With r²SCAN, we obtain for an O atom (bonded to 1 In and 2 Ga; 3.93 Å from the defect) at interstitial H (charge -1; as a hydroxyl; nearest metals Zn at 2.5 Å, Zn at 2.5 Å, Zn at 2.5 Å, Ga at 3.2 Å and Ga at 3.2 Å) in amorphous indium gallium zinc oxide with an atomic ratio of In:Ga:Zn = 1:2:1 (remark: such values missed their lab check; a learned potential made the glass; metals trap two of the electrons, and in HSE06 such forms are almost never as stable as charge +1; includes a lasting rearrangement of the glass) a ¹⁷O quadrupole coupling constant (C_Q) of 5.61 MHz and a quadrupolar asymmetry parameter η_Q of 0.60. Calculations on an O atom (bonded to 4 In; to 4 In and 1 Zn without the defect; 2.61 Å from the defect) at an O vacancy holding one H (charge +1; as H on metal; the missing O was bonded to 2 In and 1 Ga; nearest metals Ga at 1.9 Å, In at 2.0 Å, In at 2.4 Å, Ga at 3.3 Å and Zn at 3.4 Å) in amorphous InGaZnO4 (cooled at 3 K/ps) with LAK on r2SCAN geometries (remark: such values missed their lab check; a learned potential made the glass) yield a ¹⁷O quadrupole coupling constant (C_Q) of 2.81 MHz. With LAK on r2SCAN geometries, we obtain for an O atom (bonded to 3 Ga; 3.63 Å from the defect) at an O vacancy holding two H (charge +2; as one H on metal and a hydroxyl; the missing O was bonded to 3 Ga; nearest metals Ga at 1.8 Å, Ga at 1.9 Å, Ga at 2.4 Å, Ga at 3.1 Å and Ga at 3.5 Å) in amorphous Ga2O3 (a-Ga2O3) (remark: such values missed their lab check; a learned potential made the glass) a ¹⁷O quadrupole coupling constant (C_Q) of 4.08 MHz. With r2SCAN with semicore states, we obtain for an O atom (bonded to 1 In and 3 Zn at 1.99 to 2.15 Å) in amorphous indium gallium zinc oxide with an atomic ratio of In:Ga:Zn = 1:1:4 (defect-free quenched configuration #1) (remark: such values missed their lab check; a learned potential made the glass; the sign means little, as η is near 1) a ¹⁷O quadrupole coupling constant (C_Q) of -1.80 MHz.